At the r2SCAN on HSE06 geometries level, a C–Si defect pair (C_O–Si_Zr) in monoclinic ZrO₂ (charge +1, spin 1/2, on the O site with 4 Zr at a mean 2.21 Å, about C1 symmetry, nucleus: Zr with 7 O at 2.02 to 2.31 Å, 3.21 Å from the atom with the most spin) (remark: this charge is never the stable one) shows a C_Q(⁹¹Zr) of -37.2 MHz and a net spin within the atom's Voronoi cell of 0.010 electrons.